DFT results

formula & symmetry & method & elastic constant C44 [GPa] & Poisson's ratio (Hill average) & longitudinal speed of sound in a polycrystal [km/s] & transverse speed of sound in a polycrystal [km/s] & elastic Debye temperature [K] \\
\hline
Hf$_{4}$AuSnN$_{2}$ (hafnium gold tin nitride) & P$\bar{6}$m2, No. 187 & SevenNet-l3i5 (machine-learned potential) & 56.84 & 0.353 & 4.161 & 1.985 & 260.7 \\